First-principles data

reaction MoCl4(g) + CH3OH(g) → Mo(s) + CO(g) + 4 HCl(g) by r2SCAN+rVV10//rev-vdW-DF2 (remark: this method missed its lab check, putting depositions too far uphill) => ΔEel for the reaction 2.62 eV, reaction free energy ΔG(T = 200 °C, pi = 1 bar for each gas) 0.43 eV, reaction free energy ΔG(T = 300 °C, pi = 1 bar for each gas) 0.06 eV, reaction free energy ΔG(T = 400 °C, pi = 1 bar for each gas) -0.31 eV
reaction Ru(acac)3(g) + 9 NH3(g) → Ru(s) + 9 HCN(g) + 6 CO(g) + 39/2 H2(g), acac: acetylacetonate by rev-vdW-DF2 (remark: this method missed its lab check, putting depositions too far uphill) => ΔEel for the reaction 28.34 eV, reaction free energy ΔG(T = 200 °C, pi = 1 bar for each gas) 7.37 eV, reaction free energy ΔG(T = 300 °C, pi = 1 bar for each gas) 4.01 eV, reaction free energy ΔG(T = 400 °C, pi = 1 bar for each gas) 0.61 eV